Computed values

Formula & Space group & Theory & Remark & ΔE relative to F-43m [meV/atom] \\
\hline
rhombohedral CuInSn & R-3m & vdW-DF3-opt1 & doubtful: it includes the strain energy of another functional's geometry & 0.44 \\